Q: What does DFT-HSE06 give for rhombohedral ordered SrS$_{0.5}$Se$_{0.5}$ [R3m, No. 160]?
A: The lattice constant a is 4.272 Å, the lattice constant c is 22.31 Å, the density is 4.045 g/cm³ and the mean distance to the nearest neighbour is 3.056 Å.

Task: estimate the DFT-HSE06 result for La5ScIn2N2 [I4/mmm] (remark: doubtful: the cell and its end members may not have kept one structure).
Answer: energy of mixing from Sc3InN and La3InN in the Pm-3m structure 37.90 meV/atom

Q: What does DFT-PBEsol give for tetragonal Sc$_8$Si$_5$C [I$\bar{4}$, No. 82]?
A: The bulk modulus is 90 GPa.

Task: estimate the r²SCAN+rVV10 result for In3AlSbAs3 [Amm2].
Answer: volume 28.3 Å³ per atom

Task: estimate the DFT-PBEsol result for rhombohedral SrTiBr$_6$ [R$\bar{3}$m, No. 166].
Answer: static permittivity 6.2

Task: estimate the optB88-vdW result for cubic ScCdPt$_4$ [F$\bar{4}$3m, No. 216].
Answer: density of states within about 0.2 eV of the Fermi level 0.379 states/eV per atom

Task: estimate the DFT-HSE06 result for chalcopyrite magnesium silicon arsenide [I$\bar{4}$2d, No. 122].
Answer: energy of formation -0.41 eV per atom

Q: What does DFT-PBEsol give for Y2Al2Se [R-3m] (on the lattice of Y2Ga2Se)?
A: The resistivity from phonons at 300 K (in the basal plane) is 33.11 μΩ cm, the resistivity from phonons at 300 K (along c) is 28.82 μΩ cm, the electron-phonon coupling constant λ is 0.253 and the electrons' mean free path at 300 K is 12.61 nm.